Computed values

Q: What does DFT-r2SCAN give for an O vacancy near the interface of amorphous SiO2 on amorphous InGaZnO4 (model 2) (6.6 Å into the amorphous InGaZnO4 from interface 1, at a site bonded to 3 Ga + 1 In) (remark: one site in one model; a metastable level in HSE06; the glass itself may hold the carrier; the same calculation in HSE06 missed its lab check)?
A: The thermodynamic charge-state transition energy (+1/0) measured from the valence band top of amorphous InGaZnO4 is 1.12 eV.